We ran rev-vdW-DF2//r2SCAN+rVV10 on the reaction MgCl2(THF)* + 2 H* (on O) → Mg vacancy holding 2 H + MgCl2(THF)(g) at a top Mg atom (originally bonded to 5 O) on MgO(100) at zero adsorbate coverage (1.41 nm² slab cell) (remark: not checked against measurements; a state may be metastable) and found that its energy cost of releasing the etch product from the surface into the gas phase is 2.81 eV. When an In atom (bonded to 6 O at 2.13 to 2.30 Å) in amorphous In-Zn oxide (In:Zn = 5:1) (defect-free, quenched sample 5) is calculated with r2SCAN with semicore states (remark: such values missed their lab check, which had only other elements; a learned potential made the glass), the C_Q(¹¹⁵In) is 153 MHz. We ran HSE06 on interstitial O near the a-SiO2/a-InGaZnO4 interface (1.8 Å into the amorphous InGaZnO4 from interface 1, bonded to 1 In + 1 Si + 1 Zn at charge +2, bonded to 1 In + 1 Si + 1 Zn at charge -2) (remark: one site in one model; the defect moves or rebonds away from this site; its depth differs with its charge; this method missed its lab check) and found that its A_iso(17O) of the atom with the highest spin population, q = +2 is -43.2 MHz. We ran r2SCAN on HSE06 geometries on a Li atom occupying a Ga lattice site paired with a Mn atom occupying a Ga lattice site (LiGa–MnGa) in wurtzite GaN (charge 0, spin 1, about Cs symmetry, nucleus: Mn with 4 N at 1.71 to 1.84 Å, part of the defect and with the most spin) (remark: transition-metal guests' couplings missed their lab check; the orbital term is left out, and may be large) and found that its ⁵⁵Mn isotropic hyperfine coupling constant is -60.7 MHz and its ⁵⁵Mn anisotropic hyperfine coupling b (A∥ = a + 2b) is -22.7 MHz.